DFT results

formula & symmetry & functional & larger of the electron and hole Fröhlich coupling constants, using r2SCAN phonons \\
\hline
HfSnO4 & Cmmm & r²SCAN's bands and phonons, by Fröhlich's formula & 3.2 \\
zinc-blende Ge$_{0.5}$Si$_{0.5}$ & - & r²SCAN's bands and phonons, by Fröhlich's formula & 0.0 \\